MgIn2S4 in P3m1 / r2SCAN meta-GGA / net moment 0.00 μB per atom
GdAl3 in P63/mmc / r2SCAN meta-GGA / net moment 0.00 μB per atom
CsCdSbTe₂S in Cmc2₁ / r2SCAN meta-GGA / net moment 0.00 μB per atom
UAu2Bi7 in P4/nmm / r2SCAN meta-GGA / net moment 0.00 μB per atom